DFT results

r2SCAN predicts that the (100) surface of orthorhombic CaZrO3 (Pnma) (ending in 2 O over CaO) has a surface formation energy of 1.40 J m⁻².

r2SCAN gives CrB-type SrSi(001) (terminated by a half layer of SrSi, with SrSi beneath) a surface formation energy of 0.72 J m⁻².

r2SCAN predicts that Ba5Si2N6(010) (No. 19) (Ba-terminated, with Ba, N and N beneath) (remark: The ionisation energy lies outside the usual range, so it may be wrong) has a surface formation energy of 0.70 J m⁻².

r2SCAN predicts that Zn4B6O12Te(100) (No. 217) (terminated by a half layer of B, with 2 Zn beneath) has a surface formation energy of 1.44 J m⁻².

r2SCAN gives the (101) surface of CaB2C2 (I4/mcm) (ending in B over C) a surface formation energy of 1.49 J m⁻².

r²SCAN+rVV10 predicts that KAgSe(100) (No. 129) (terminated by a half layer of KAgSe, with KAgSe beneath) has a surface formation energy of 0.58 J m⁻².

r²SCAN+rVV10 predicts that SrS3(100) (No. 41) (S-terminated, with SrS beneath) has a surface formation energy of 0.45 J m⁻².

r2SCAN gives the (010) surface of Cu2ZnSiS4 (Pmn21) (ending in Cu2S2 over SiS) a surface formation energy of 0.29 J m⁻².

r2SCAN gives CdZn4O5(1110) (No. 119) (CdZn4O5-terminated, with CdZn4O5 beneath) a surface formation energy of 1.07 J m⁻².

r2SCAN gives Hf7ZrO16(112) (No. 119) (terminated by a half layer of O, with a half layer of Hf, a half layer of O and 4 O beneath) a surface formation energy of 1.60 J m⁻².

r2SCAN gives Sr3Pd3Zn(010) (No. 63) (terminated by 2 Sr, with Pd beneath) a surface formation energy of 0.64 J m⁻².

r²SCAN+rVV10 predicts that the (100) surface of Ba4Zr3S10 (I4/mmm) (ending in Ba4Zr3S10 over Ba4Zr3S10) has a surface formation energy of 0.65 J m⁻².

r²SCAN+rVV10 gives Sr5Al2As6(110) (No. 55) (Al-terminated, with As beneath) a surface formation energy of 0.89 J m⁻².

r²SCAN+U predicts that VSiO3(010) (No. 15) (VO2-terminated, with VSi2O2 beneath) has a surface formation energy of 1.35 J m⁻².

r²SCAN+U gives BaCrF4(101) (No. 140) (terminated by a half layer of Cr, with F beneath) a surface formation energy of 0.59 J m⁻².

r2SCAN gives Ba(NH3)(BH4)2(001) (No. 62) (H-terminated, with 2 H beneath) a surface formation energy of 0.19 J m⁻².

r2SCAN gives α-Mg2C3(011) (Mg-terminated, with C beneath) a surface formation energy of 0.89 J m⁻².

r²SCAN+U predicts that the (0001) surface of MnTi4(PO4)6 (R-3) (ending in Ti over 3 O) has a surface formation energy of 0.59 J m⁻².

r2SCAN gives LiHSeO3(001) (No. 19) (O-terminated, with Li beneath) a surface formation energy of 0.36 J m⁻².

r²SCAN+rVV10 predicts that Ni2RhTe6(10-12) (No. 162) (terminated by a half layer of Te, with Ni, 2 Te and Rh beneath) has a surface formation energy of 0.62 J m⁻².

r2SCAN gives Ti5Si3B(10-11) (No. 193) (terminated by a half layer of Ti2B, with TiSi beneath) a surface formation energy of 2.42 J m⁻².

r²SCAN+rVV10 gives the (101) surface of BeSnSb2 (I-42d) (ending in half a plane of Sb over Sn) a surface formation energy of 0.89 J m⁻².

r2SCAN gives La3Sn7(010) (No. 65) (Sn-terminated, with La beneath) a surface formation energy of 0.80 J m⁻².

r2SCAN predicts that Co3N(11-21) (No. 182) (terminated by a half layer of N, with 3 Co beneath) has a surface formation energy of 1.70 J m⁻².

r2SCAN gives Zr3Pd2PtIn3(10-10) (No. 189) (terminated by a half layer of ZrPtIn, with In beneath) a surface formation energy of 1.72 J m⁻².

r2SCAN predicts that La3Ta2N5S2(001) (No. 139) (S-terminated, with La beneath) has a surface formation energy of 0.38 J m⁻².

r²SCAN+rVV10 gives the (001) surface of ZrP2S8 (P-4n2) (ending in S over half a plane of S, P and S) a surface formation energy of 0.27 J m⁻².

r2SCAN gives Fe5Ni7(31-2) (No. 12) (Fe5Ni7-terminated, with Fe5Ni7 beneath) a surface formation energy of 2.23 J m⁻².

r²SCAN+rVV10 predicts that BaAg2Te2(210) (No. 62) (terminated by 2 Ag, with Ba beneath) has a surface formation energy of 0.55 J m⁻².

r2SCAN predicts that the (0001) surface of Y5Ge3O (P63/mcm) (ending in half a plane of Y2O over Y3Ge3) has a surface formation energy of 1.19 J m⁻².

r²SCAN+U predicts that SrMn(SO4)2(10-11) (No. 148) (O-terminated, with a half layer of Mn and O beneath) has a surface formation energy of 0.51 J m⁻².

r2SCAN predicts that hexagonal Ni3N(11-21) (terminated by a half layer of N, with 3 Ni beneath) has a surface formation energy of 1.73 J m⁻².